{"formula": "PtPd2NiSi4", "sg": "Pm", "xc": "DFT (PBE)", "density of states N(E) averaged over approximately E_F ± 0.2 eV [states/eV per atom]": 0.301}
{"formula": "NbReS2Se2", "sg": "P3m1", "xc": "PBE+D3(BJ)", "density of states N(E) averaged over approximately E_F ± 0.2 eV [states/eV per atom]": 0.789}
{"formula": "ordered Zr0.5Ti0.5Si", "sg": "P2_1/m", "case": "+2% biaxial strain in the (100) plane", "xc": "DFT (PBEsol)", "density of states N(E) averaged over approximately E_F ± 0.2 eV [states/eV per atom]": 0.291, "E(ε) − E(0) [meV/atom]": 12.04, "mean biaxial stress (tension positive) [GPa]": 5.854}
{"formula": "LaCa", "sg": "P4/mmm", "xc": "PBEsol+SOC", "density of states N(E) averaged over approximately E_F ± 0.2 eV [states/eV per atom]": 1.567, "average band velocity magnitude at E_F [10⁵ m/s]": 3.159}
{"formula": "CsLaAl2Ge2", "sg": "Pmm2", "xc": "DFT (PBE)", "density of states N(E) averaged over approximately E_F ± 0.2 eV [states/eV per atom]": 0.608}
{"formula": "PdMoSe4", "sg": "P2/m", "xc": "rev-vdW-DF2", "density of states N(E) averaged over approximately E_F ± 0.2 eV [states/eV per atom]": 0.685}
{"formula": "InAg3O2", "sg": "R-3m", "case": "at 7.5 GPa", "xc": "DFT (PBEsol)", "density of states N(E) averaged over approximately E_F ± 0.2 eV [states/eV per atom]": 0.193}
{"formula": "PdPb2", "sg": "I4/mcm", "case": "at 2 GPa", "xc": "RPBE", "density of states N(E) averaged over approximately E_F ± 0.2 eV [states/eV per atom]": 0.477}